Calculated properties

1. CoNi (space group Pmma), at 20 GPa: PBEsol+DMFT maximum long-time d-shell magnetic moment in the paramagnetic phase 0.861 Bohr magnetons, max. d-shell μ_inst 1.607 Bohr magnetons, quasiparticle mass enhancement 2.161
2. CoNi₂Zn (space group P4/mmm): PBEsol+DMFT maximum long-time d-shell magnetic moment in the paramagnetic phase 1.130 Bohr magnetons, max. d-shell μ_inst 1.695 Bohr magnetons, quasiparticle mass enhancement 2.506
3. LaRuGa₃ (space group I4mm): PBEsol+DMFT maximum long-time d-shell magnetic moment in the paramagnetic phase 0.118 Bohr magnetons, max. d-shell μ_inst 1.467 Bohr magnetons, quasiparticle mass enhancement 1.087
4. TaMnNi5Rh (space group Pmmm): PBEsol+DMFT maximum long-time d-shell magnetic moment in the paramagnetic phase 3.660 Bohr magnetons, max. d-shell μ_inst 3.800 Bohr magnetons
5. Zr₄MnPdP₂ (space group Pm): PBEsol+DMFT maximum long-time d-shell magnetic moment in the paramagnetic phase 1.264 Bohr magnetons, max. d-shell μ_inst 2.321 Bohr magnetons, quasiparticle mass enhancement 1.567
6. TaMnRu6 (space group P4/mmm): PBEsol+DMFT maximum long-time d-shell magnetic moment in the paramagnetic phase 1.722 Bohr magnetons, max. d-shell μ_inst 2.693 Bohr magnetons, quasiparticle mass enhancement 1.718
7. VNi₃Se₄ (space group P4̄2m), +1% biaxial strain in the (001) plane: PBEsol+DMFT maximum long-time d-shell magnetic moment in the paramagnetic phase 0.280 Bohr magnetons, max. d-shell μ_inst 1.889 Bohr magnetons, quasiparticle mass enhancement 1.609
8. Co3PtNi2 (space group P2/m), +1.5% uniaxial strain along [010]: PBEsol+DMFT maximum long-time d-shell magnetic moment in the paramagnetic phase 1.141 Bohr magnetons, max. d-shell μ_inst 1.726 Bohr magnetons, quasiparticle mass enhancement 2.544
9. MnNiZn₂ (space group I4/mmm), at 3 GPa: PBEsol+DMFT maximum long-time d-shell magnetic moment in the paramagnetic phase 3.174 Bohr magnetons, max. d-shell μ_inst 3.354 Bohr magnetons
10. TiCo₃Ni₅ (space group Imm2): PBEsol+DMFT maximum long-time d-shell magnetic moment in the paramagnetic phase 0.854 Bohr magnetons, max. d-shell μ_inst 1.611 Bohr magnetons, quasiparticle mass enhancement 2.202
11. CoCu₅ (space group C2/m): PBEsol+DMFT maximum long-time d-shell magnetic moment in the paramagnetic phase 1.053 Bohr magnetons, max. d-shell μ_inst 1.610 Bohr magnetons, quasiparticle mass enhancement 2.658
12. Fe₃CoMn₂ (space group C2/m): PBEsol+DMFT maximum long-time d-shell magnetic moment in the paramagnetic phase 0.921 Bohr magnetons, max. d-shell μ_inst 2.262 Bohr magnetons, quasiparticle mass enhancement 2.003
13. Ti3Cu4 (space group I4/mmm), -2.4% uniaxial strain along [001]: PBEsol+DMFT maximum long-time d-shell magnetic moment in the paramagnetic phase 0.354 Bohr magnetons, max. d-shell μ_inst 1.694 Bohr magnetons, quasiparticle mass enhancement 1.321
14. AgMn₂SbTe₄ (space group I4̄2m): PBEsol+DMFT (remark: not the ground state) maximum long-time d-shell magnetic moment in the paramagnetic phase 4.799 Bohr magnetons, max. d-shell μ_inst 4.821 Bohr magnetons
15. FeGe₂ (space group I4/mcm), +3% uniaxial strain along [100], other dimensions held: PBEsol+DMFT maximum long-time d-shell magnetic moment in the paramagnetic phase 1.025 Bohr magnetons, max. d-shell μ_inst 1.947 Bohr magnetons, quasiparticle mass enhancement 2.855
16. FeSi-type CrGe, +0.75% uniaxial strain along [111]: PBEsol+DMFT maximum long-time d-shell magnetic moment in the paramagnetic phase 0.948 Bohr magnetons, max. d-shell μ_inst 2.211 Bohr magnetons, quasiparticle mass enhancement 1.991